Zn₃HgCd₂S₆ [P3m1, #156], As-for-S substitution (next to 1 Hg and 3 Zn), on 1 of 18 sublattice sites; r2SCAN+D3(BJ)-ATM (remark: doubtful: it includes the strain energy of another functional's geometry); substitution energy E_sub: 2.3 eV
InBaP [P4/nmm, #129]; DFT (PBEsol); mean atomic volume: 32 A^3/atom
Ga₃InP₃Sb [Pm, #6], neutral antisite Ga on the In sublattice, 32-atom supercell; WC (remark: doubtful: the k-points may have missed a band edge, or a crossing of bands); calculated E_LUMO − E_HOMO: 0.060 eV
NbTa₂Ti₃GeSi₂ [Amm2, #38]; DFT (PBEsol); electronic density of states near the Fermi level (within about 0.4 eV): 0.776 states/eV per atom; Voigt–Reuss–Hill shear modulus: 91.55 GPa; Young's modulus (Voigt–Reuss–Hill average): 235.6 GPa; maximum phonon frequency at Γ (simulation cell): 424.7 cm-1; enthalpy of mixing ΔH_mix from the P6̄2m end members Ti₃Nb₃GeSi₂ and Ti₃Ta₃GeSi₂: -0.168 meV/atom; Poisson's ratio νH in the Hill approximation: 0.287
Cu₃Ca₂O₅ [Cmmm, #65]; DFT (PBEsol); lowest optical phonon frequency at Γ (imaginary shown as negative): 50.02 cm-1
Co2NiCu [P3m1], neutral Ni-on-Cu antisite, 36-atom cell, from the pure elements; SCAN+rVV10 (remark: doubtful: it includes the strain energy of another functional's geometry); formation energy: -0.1 eV
Sn₂IrEu (010) surface [Cmcm, #63], 5.5 Å thick film; HISS; total magnetic moment per atom: 1.7 Bohr magnetons per atom
MgSc2In [Cmcm], Zn substituting for In, 1 in 12; DFT-LDA; electronic density of states near the Fermi level (within about 0.4 eV): 0.842 states/eV per atom
Sn₂AgSb [R3̄m, #166]; r2SCAN meta-GGA; heat of formation: 0.1 eV per atom
AuPt₂Sc₃ [P4/mmm, #123]; HISS; electronic density of states near the Fermi level (within about 0.4 eV): 0.403 states/eV per atom
Ba₂NaO₆I (110) surface [Fm3̄m, #225], 11.7 Å thick film; PBEsol+D3 (remark: doubtful: it includes the strain energy of another functional's geometry); specific surface energy: 1.1 J/m2
In₇AgBa₂ [P4̄m2, #115], neutral vacant In site (site 4 of 5), 30-atom supercell; r2SCAN+SOC (remark: doubtful: a label or description may not fit the structure that was computed); electronic density of states near the Fermi level (within about 0.4 eV): 0.407 states/eV per atom
Ga₂Ta₄N (100) surface [Pbam, #55], 3.6 Å thick film; PET-MAD-S 1.6 (machine-learned potential); specific surface energy: 2.6 J/m2
Zr2PdSb3 [P-4m2]; N12; electronic density of states near the Fermi level (within about 0.4 eV): 0.564 states/eV per atom
TaV2Fe3 [P4/mmm], (110) surface, 9.9 Å film; PET-OMat-S (machine-learned potential); specific surface energy: 2.6 J/m2
Hf6PtGe2 [P31m], Au substituting for Pt, 1 in 6; DFT (PBEsol); substitution energy E_sub: 1.3 eV
VNb₄N₅ [P6̄m2, #187], neutral interstitial H, vs. pure elements, 40 atoms/cell; AM05 (remark: doubtful: it includes the strain energy of another functional's geometry); formation energy: 0.7 eV
MoNbTaZrS₈ [Pmm2, #25]; HSE06+D3(BJ); electronic density of states near the Fermi level (within about 0.4 eV): 0.203 states/eV per atom; spin polarisation near the Fermi level: 29.91 %; largest local magnetic moment (spin contribution): 0.445 Bohr magnetons; enthalpy of mixing ΔH_mix from the Pmm2 end members ZrTa₂MoS₈ and ZrNb₂MoS₈: 0.933 meV/atom
NiSr₂O₃Cl, (100) thin film, approx. thickness 8 Å, V instead of the outermost Ni; HSE06 hybrid DFT; calculated bandgap: 2.0 eV
Ga₅In₃P₂As₆ [P1, #1]; r2SCAN+D3(BJ)-ATM; calculated maximum gap around the Fermi energy: 0.538 eV; calculated E_LUMO − E_HOMO: 0.538 eV
Ga₃InP₃As [Cm, #8], S-for-P substitution (site 2 of 4), on 1 of 12 sublattice sites; HSE06 hybrid DFT; calculated maximum gap around the Fermi energy: 1.665 eV; calculated E_LUMO − E_HOMO: 0.000 eV
HgIn₄Te₃ (010) surface [P2/c, #13], 8.7 Å thick film; DFT (PBEsol); E_vac − EF: 4.6 eV
NiAgCu2 [R3m], (11-20) surface, 6.6 Å film; DFT (PBEsol); total magnetic moment per atom: 0.1 Bohr magnetons per atom
Ge₃Sb₂SeTe₅ [Cm, #8]; HSEsol (remark: doubtful); electronic density of states near the Fermi level (within about 0.4 eV): 0.209 states/eV per atom
InRhLa₄ [C2/c, #15], Cd-for-In substitution, on 1 of 4 sublattice sites; mBEEF; electronic density of states near the Fermi level (within about 0.4 eV): 0.986 states/eV per atom
KRb₂TeH [P4/mmm, #123], As-for-Te substitution, on 1 of 8 sublattice sites; HSE06 hybrid DFT; calculated maximum gap around the Fermi energy: 1.382 eV; calculated E_LUMO − E_HOMO: 1.254 eV; net magnetic moment of the simulation cell (spin only): 1 Bohr magnetons
CrMoTa₂N₄ [P6̄m2, #187], vanadium-for-Cr substitution, on 1 of 4 sublattice sites; HSE06 hybrid DFT; electronic density of states near the Fermi level (within about 0.4 eV): 0.288 states/eV per atom
InAu (101̄0) surface [P6₃/mmc, #194], 14.9 Å thick film; HSE06 hybrid DFT; E_vac − EF: 3.9 eV
Ru₂B₃ [P6₃/mmc, #194], F-for-B substitution (6-fold site), on 1 of 24 sublattice sites; DFT (PBEsol); electronic density of states near the Fermi level (within about 0.4 eV): 0.319 states/eV per atom
AgTe3I [Pmna], Se substituting for Te (3-fold site), 1 in 24; HSE06 hybrid DFT (remark: doubtful: it includes the strain energy of another functional's geometry); substitution energy E_sub: 0.0 eV
In₃La₅ (101) surface [I4/mcm, #140], 8.3 Å thick film; HSE06 hybrid DFT; calculated bandgap: 0.0 eV
Si₃CSn₂ (010) surface [Cm, #8], 5.8 Å thick film; MS1 (remark: doubtful: it includes the strain energy of another functional's geometry); specific surface energy: 1.1 J/m2